Calculated properties

* amorphous Ga-Zn oxide (Ga:Zn = 2:1), O atom (of a hydroxyl; neighbours Ga at 1.87 Å (which has 5 O), Ga at 1.98 Å (5 O); H at 0.980 Å; 0.98 Å from the defect) at interstitial H (charge +1; as a hydroxyl; nearest metals Ga at 2.4 Å, Zn at 2.5 Å, Ga at 2.6 Å, Ga at 3.0 Å and Ga at 3.1 Å): r²SCAN with a full core hole (remark: such values missed their lab check; a learned potential made the glass) defect-induced shift of the same atom's O K-edge onset 1.79 eV, change in oxygen K-edge X-ray absorption centroid energy from that of the same atom without the defect 0.99 eV
* amorphous In-Zn-O with In:Zn = 2:1, O atom (neighbours In at 2.10 Å (which has 5 O), In at 2.12 Å (4 O), Zn at 2.18 Å (4 O), In at 2.27 Å (5 O); 2.89 Å from the defect) at an O vacancy (charge 0; the missing O was bonded to 3 In and 1 Zn; nearest metals In at 1.2 Å, In at 2.2 Å, In at 2.4 Å, Zn at 2.6 Å and In at 3.6 Å): LAK with a full core hole on r²SCAN geometries (remark: such values missed their lab check; a learned potential made the glass; it may ionize in a larger cell) defect-induced shift of the same atom's O K-edge onset -0.01 eV, change in oxygen K-edge X-ray absorption centroid energy from that of the same atom without the defect -0.10 eV
* amorphous Ga-Zn-O with Ga:Zn = 1:2, O atom (neighbours Ga at 1.83 Å (which has 4 O), Zn at 1.90 Å (3 O), Zn at 2.01 Å (4 O); 2.82 Å from the defect) at an O vacancy (charge 0; the missing O was bonded to 1 Ga and 3 Zn; nearest metals Zn at 1.5 Å, Ga at 1.7 Å, Zn at 2.0 Å, Zn at 3.1 Å and Zn at 3.2 Å): r²SCAN with half a core hole (remark: such values missed their lab check; a learned potential made the glass) defect-induced shift of the same atom's O K-edge onset -1.25 eV, change in oxygen K-edge X-ray absorption centroid energy from that of the same atom without the defect -0.11 eV
* amorphous In-Ga-Zn oxide (In:Ga:Zn = 3:2:1), O atom (neighbours In at 2.06 Å (which has 5 O), In at 2.07 Å (5 O), In at 2.08 Å (6 O); 2.41 Å from the defect) at an O vacancy (charge +2; the missing O was bonded to 4 In; nearest metals In at 2.4 Å, In at 2.4 Å, In at 2.6 Å, In at 2.7 Å and Ga at 3.3 Å): r²SCAN with a full core hole (remark: such values missed their lab check; a learned potential made the glass; includes a lasting rearrangement of the glass) defect-induced shift of the same atom's O K-edge onset -0.31 eV, change in oxygen K-edge X-ray absorption centroid energy from that of the same atom without the defect -0.06 eV
* underdense amorphous InGaZnO4 of density 4.75 g/cm³, O atom (of a hydroxyl; neighbours Ga at 1.96 Å (which has 4 O), In at 2.20 Å (6 O), In at 2.49 Å (6 O); H at 0.982 Å; 0.98 Å from the defect) at interstitial H (charge +1; as a hydroxyl; nearest metals Zn at 2.4 Å, Ga at 2.5 Å, Ga at 2.6 Å, In at 2.8 Å and In at 3.0 Å): r²SCAN with half a core hole (remark: such values missed their lab check; a learned potential made the glass; includes a lasting rearrangement of the glass) defect-induced shift of the same atom's O K-edge onset 2.01 eV, change in oxygen K-edge X-ray absorption centroid energy from that of the same atom without the defect 1.69 eV
* amorphous In-Ga oxide (In:Ga = 1:5), hydroxyl's O at interstitial H (charge +1): r²SCAN with a full core hole (remark: such values missed their lab check; a learned potential made the glass; some sites include a lasting rearrangement of the glass) defect-induced shift of the O K-edge XAS onset for the same atom (highest of 32 sites) 2.74 eV, 1σ(ΔE_onset) for O K-edge absorption over 32 sites 0.48 eV, per-atom defect-induced shift of the O K-edge onset, averaged over the 14 O sites coordinated by 2 Ga 1.80 eV, O K-edge onset shift relative to the same atom without the defect, averaged over the 5 sites bonded to 2 In and 1 Ga 2.02 eV, O K-edge onset shift relative to the same atom without the defect, averaged over the 9 sites bonded to 1 In and 1 Ga 1.40 eV, O K-edge onset shift relative to the same atom without the defect, averaged over the 4 sites bonded to 1 In and 2 Ga 1.78 eV
* amorphous 10:1:1 indium-gallium-zinc oxide, O atom (neighbours Ga at 1.82 Å (which has 4 O), In at 2.08 Å (4 O), In at 2.17 Å (5 O); 2.42 Å from the defect) at an O vacancy (charge +2; the missing O was bonded to 3 In and 1 Ga; nearest metals Ga at 2.2 Å, In at 2.3 Å, In at 2.8 Å and Ga at 3.9 Å): r²SCAN with a full core hole (remark: such values missed their lab check; a learned potential made the glass; includes a lasting rearrangement of the glass) defect-induced shift of the same atom's O K-edge onset -0.14 eV, change in oxygen K-edge X-ray absorption centroid energy from that of the same atom without the defect -0.24 eV
* amorphous 2:1:3 indium-gallium-zinc oxide, O atom (of a hydroxyl; neighbours Zn at 1.89 Å (which has 4 O), Zn at 2.04 Å (5 O), In at 2.30 Å (6 O); H at 0.970 Å; 0.97 Å from the defect) at interstitial H (charge +1; as a hydroxyl; nearest metals Zn at 2.3 Å, Zn at 2.4 Å, Ga at 2.5 Å, In at 2.9 Å and In at 2.9 Å): r²SCAN with half a core hole (remark: such values missed their lab check; a learned potential made the glass) defect-induced shift of the same atom's O K-edge onset 2.52 eV, change in oxygen K-edge X-ray absorption centroid energy from that of the same atom without the defect 1.53 eV
* amorphous 2:3:1 indium-gallium-zinc oxide, O atom (neighbours Ga at 1.92 Å (which has 4 O), Ga at 1.99 Å (5 O), In at 2.29 Å (5 O), In at 2.49 Å (5 O); 2.53 Å from the defect) at an O vacancy (charge +2; the missing O was bonded to 2 In and 2 Ga; nearest metals Ga at 2.1 Å, In at 2.3 Å, Ga at 2.4 Å, In at 2.7 Å and Ga at 3.3 Å): r²SCAN with half a core hole (remark: such values missed their lab check; a learned potential made the glass) defect-induced shift of the same atom's O K-edge onset 0.19 eV, change in oxygen K-edge X-ray absorption centroid energy from that of the same atom without the defect -0.21 eV
* amorphous In-Ga-Zn oxide (In:Ga:Zn = 5:1:3), O atom (of those within 4 Å) whose 1s level changes most at an O vacancy (charge +2): LAK with a full core hole on r²SCAN geometries (remark: such values missed their lab check; a learned potential made the glass; some sites aren't minima in HSE06; some sites include a lasting rearrangement of the glass) O K-edge XAS onset shift vs. the same atom without the defect (mean of 27 sites) -0.25 eV, O K-edge absorption onset shift relative to the same atom without the defect, minimum over 27 sites -1.02 eV, defect-induced shift of the O K-edge XAS onset for the same atom (highest of 27 sites) 0.59 eV, 1σ(ΔE_onset) for O K-edge absorption over 27 sites 0.40 eV, O K-edge onset shift relative to the same atom without the defect, averaged over the 6 sites bonded to 2 In and 2 Zn -0.41 eV, O K-edge onset shift relative to the same atom without the defect, averaged over the 5 sites bonded to 3 In and 1 Zn -0.05 eV
* amorphous 2:1:1 indium-gallium-zinc oxide, O atom (neighbours Ga at 1.83 Å (which has 4 O), Zn at 2.04 Å (4 O), In at 2.13 Å (5 O), Zn at 2.32 Å (4 O); 2.01 Å from the defect) at an O vacancy (charge +2; the missing O was bonded to 1 In, 1 Ga and 2 Zn; nearest metals Zn at 1.9 Å, In at 2.4 Å, Zn at 2.8 Å, Ga at 2.8 Å and Ga at 3.6 Å): r²SCAN with half a core hole (remark: such values missed their lab check; a learned potential made the glass; includes a lasting rearrangement of the glass) defect-induced shift of the same atom's O K-edge onset 0.58 eV, change in oxygen K-edge X-ray absorption centroid energy from that of the same atom without the defect -0.46 eV
* amorphous In-Ga-O with In:Ga = 3:1, O atom (neighbours Ga at 1.86 Å (which has 4 O), In at 2.07 Å (6 O), In at 2.09 Å (6 O); 2.92 Å from the defect) at an O vacancy (charge +2; the missing O was bonded to 4 In; nearest metals In at 2.5 Å, In at 2.6 Å, In at 2.7 Å, In at 2.8 Å and Ga at 2.9 Å): r²SCAN with a full core hole (remark: such values missed their lab check; a learned potential made the glass) defect-induced shift of the same atom's O K-edge onset -0.54 eV, change in oxygen K-edge X-ray absorption centroid energy from that of the same atom without the defect 0.50 eV
* amorphous In-Ga-O with In:Ga = 1:2, O atom (neighbours Ga at 1.83 Å (which has 4 O), Ga at 1.85 Å (4 O), In at 2.09 Å (6 O); 3.5 Å from the defect) at an O vacancy (charge +2; the missing O was bonded to 1 In and 2 Ga; nearest metals In at 2.4 Å, Ga at 2.5 Å, Ga at 2.6 Å, Ga at 2.8 Å and Ga at 3.2 Å): r²SCAN with half a core hole (remark: such values missed their lab check; a learned potential made the glass; includes a lasting rearrangement of the glass) defect-induced shift of the same atom's O K-edge onset -0.59 eV, change in oxygen K-edge X-ray absorption centroid energy from that of the same atom without the defect 0.05 eV
* amorphous In-Zn oxide (In:Zn = 1:2), O atom (of a hydroxyl; neighbours Zn at 2.05 Å (which has 4 O), Zn at 2.10 Å (5 O), In at 2.30 Å (6 O); H at 0.969 Å; 0.97 Å from the defect) at interstitial H (charge +1; as a hydroxyl; nearest metals Zn at 2.4 Å, Zn at 2.5 Å, Zn at 2.6 Å, Zn at 2.7 Å and In at 2.7 Å): r²SCAN with half a core hole (remark: such values missed their lab check; a learned potential made the glass) defect-induced shift of the same atom's O K-edge onset 2.37 eV, change in oxygen K-edge X-ray absorption centroid energy from that of the same atom without the defect 1.44 eV
* non-crystalline Ga2O3, O atom (neighbours Ga at 1.88 Å (which has 4 O), Ga at 1.93 Å (4 O), Ga at 1.94 Å (5 O); 2.36 Å from the defect) at an O vacancy (charge 0; the missing O was bonded to 3 Ga; nearest metals Ga at 1.5 Å, Ga at 1.6 Å, Ga at 2.1 Å, Ga at 3.2 Å and Ga at 3.4 Å): LAK with a full core hole on r²SCAN geometries (remark: such values missed their lab check; a learned potential made the glass) defect-induced shift of the same atom's O K-edge onset -0.53 eV, change in oxygen K-edge X-ray absorption centroid energy from that of the same atom without the defect -0.07 eV
* amorphous 3:1:1 indium-gallium-zinc oxide, O atom (of a hydroxyl; neighbours Ga at 1.93 Å (which has 5 O), Ga at 2.11 Å (6 O), In at 2.62 Å (6 O); H at 0.982 Å; 0.98 Å from the defect) at interstitial H (charge +1; as a hydroxyl; nearest metals Ga at 2.4 Å, In at 2.6 Å, Ga at 2.6 Å, In at 2.9 Å and In at 2.9 Å): LAK with a full core hole on r²SCAN geometries (remark: such values missed their lab check; a learned potential made the glass) defect-induced shift of the same atom's O K-edge onset 1.83 eV, change in oxygen K-edge X-ray absorption centroid energy from that of the same atom without the defect 0.80 eV